Simulation summary

Boltzmann equation in PET-MAD, on a structure that the potential relaxed and DFT didn't predicts that BaZn₂Ga₂P₄ (P4/m) (temperature: 300) has a mean lattice thermal conductivity at 300 K by the Boltzmann equation in a learned potential of 0.98 W/(m K), a lattice thermal conductivity in its best direction at 300 K by the Boltzmann equation in a learned potential of 1.77 W/(m K), a lattice thermal conductivity in its worst direction at 300 K by the Boltzmann equation in a learned potential of 0.58 W/(m K), a ratio of the best direction's lattice thermal conductivity to the worst's at 300 K by the Boltzmann equation in a learned potential of 3.04, a mean lattice thermal conductivity with one isotope of each element at 300 K by the Boltzmann equation in a learned potential of 0.98 W/(m K) and a mean width of the phonons, as a share of their frequency, at 300 K by the Boltzmann equation in a learned potential of 5.56 %. Boltzmann equation in PET-MAD, on a structure that the potential relaxed and DFT didn't gives CdTeO₃ (Pnma) (temperature: 300) a mean lattice thermal conductivity at 300 K by the Boltzmann equation in a learned potential of 0.83 W/(m K), a lattice thermal conductivity in its best direction at 300 K by the Boltzmann equation in a learned potential of 1.01 W/(m K), a lattice thermal conductivity in its worst direction at 300 K by the Boltzmann equation in a learned potential of 0.70 W/(m K), a ratio of the best direction's lattice thermal conductivity to the worst's at 300 K by the Boltzmann equation in a learned potential of 1.43, a mean lattice thermal conductivity with one isotope of each element at 300 K by the Boltzmann equation in a learned potential of 0.83 W/(m K) and a mean width of the phonons, as a share of their frequency, at 300 K by the Boltzmann equation in a learned potential of 6.84 %. Boltzmann equation in PET-MAD, on a structure that the potential relaxed and DFT didn't gives ordered NaTa₀.₅Nb₀.₅O₂ (P-6m2) (temperature: 300) a mean lattice thermal conductivity at 300 K by the Boltzmann equation in a learned potential of 32.10 W/(m K), a lattice thermal conductivity in its best direction at 300 K by the Boltzmann equation in a learned potential of 45.20 W/(m K), a lattice thermal conductivity in its worst direction at 300 K by the Boltzmann equation in a learned potential of 5.90 W/(m K), a ratio of the best direction's lattice thermal conductivity to the worst's at 300 K by the Boltzmann equation in a learned potential of 7.67, a mean lattice thermal conductivity with one isotope of each element at 300 K by the Boltzmann equation in a learned potential of 32.11 W/(m K) and a mean width of the phonons, as a share of their frequency, at 300 K by the Boltzmann equation in a learned potential of 0.97 %. Boltzmann equation in PET-MAD, on a structure that the potential relaxed and DFT didn't predicts that AgLaTe₂ (P2₁/c) (temperature: 300) has a mean lattice thermal conductivity at 300 K by the Boltzmann equation in a learned potential of 1.04 W/(m K), a lattice thermal conductivity in its best direction at 300 K by the Boltzmann equation in a learned potential of 1.14 W/(m K), a lattice thermal conductivity in its worst direction at 300 K by the Boltzmann equation in a learned potential of 0.86 W/(m K), a ratio of the best direction's lattice thermal conductivity to the worst's at 300 K by the Boltzmann equation in a learned potential of 1.33, a mean lattice thermal conductivity with one isotope of each element at 300 K by the Boltzmann equation in a learned potential of 1.04 W/(m K) and a mean width of the phonons, as a share of their frequency, at 300 K by the Boltzmann equation in a learned potential of 3.66 %. Boltzmann equation in PET-MAD, on a structure that the potential relaxed and DFT didn't predicts that Ba₃Al₆Si₂O₁₆ (C2) (temperature: 300) has a mean lattice thermal conductivity at 300 K by the Boltzmann equation in a learned potential of 1.58 W/(m K), a lattice thermal conductivity in its best direction at 300 K by the Boltzmann equation in a learned potential of 2.18 W/(m K), a lattice thermal conductivity in its worst direction at 300 K by the Boltzmann equation in a learned potential of 1.21 W/(m K), a ratio of the best direction's lattice thermal conductivity to the worst's at 300 K by the Boltzmann equation in a learned potential of 1.80, a mean lattice thermal conductivity with one isotope of each element at 300 K by the Boltzmann equation in a learned potential of 1.58 W/(m K) and a mean width of the phonons, as a share of their frequency, at 300 K by the Boltzmann equation in a learned potential of 4.39 %. Boltzmann equation in PET-MAD, on a structure that the potential relaxed and DFT didn't predicts that Pb2Sb2O7 (Ima2) (temperature: 300) has a mean lattice thermal conductivity at 300 K by the Boltzmann equation in a learned potential of 1.48 W/(m K), a lattice thermal conductivity in its best direction at 300 K by the Boltzmann equation in a learned potential of 1.55 W/(m K), a lattice thermal conductivity in its worst direction at 300 K by the Boltzmann equation in a learned potential of 1.41 W/(m K), a ratio of the best direction's lattice thermal conductivity to the worst's at 300 K by the Boltzmann equation in a learned potential of 1.11, a mean lattice thermal conductivity with one isotope of each element at 300 K by the Boltzmann equation in a learned potential of 1.48 W/(m K) and a mean width of the phonons, as a share of their frequency, at 300 K by the Boltzmann equation in a learned potential of 3.68 %. Boltzmann equation in PET-MAD, on a structure that the potential relaxed and DFT didn't gives Mg₂BN₂Cl (R-3m) (temperature: 300) a mean lattice thermal conductivity at 300 K by the Boltzmann equation in a learned potential of 10.88 W/(m K), a lattice thermal conductivity in its best direction at 300 K by the Boltzmann equation in a learned potential of 12.73 W/(m K), a lattice thermal conductivity in its worst direction at 300 K by the Boltzmann equation in a learned potential of 7.17 W/(m K), a ratio of the best direction's lattice thermal conductivity to the worst's at 300 K by the Boltzmann equation in a learned potential of 1.77, a mean lattice thermal conductivity with one isotope of each element at 300 K by the Boltzmann equation in a learned potential of 11.49 W/(m K) and a mean width of the phonons, as a share of their frequency, at 300 K by the Boltzmann equation in a learned potential of 1.35 %. Boltzmann equation in PET-OMat, on a structure that the potential relaxed and DFT didn't predicts that MgNiO₂ (P4/mmm) (temperature: 300, grain: 20) has a mean lattice thermal conductivity at 300 K by the Boltzmann equation in a learned potential of 31.81 W/(m K), a lattice thermal conductivity in its best direction at 300 K by the Boltzmann equation in a learned potential of 32.72 W/(m K), a lattice thermal conductivity in its worst direction at 300 K by the Boltzmann equation in a learned potential of 29.97 W/(m K), a ratio of the best direction's lattice thermal conductivity to the worst's at 300 K by the Boltzmann equation in a learned potential of 1.09, a mean lattice thermal conductivity with one isotope of each element at 300 K by the Boltzmann equation in a learned potential of 33.02 W/(m K) and a mean width of the phonons, as a share of their frequency, at 300 K by the Boltzmann equation in a learned potential of 1.55 %.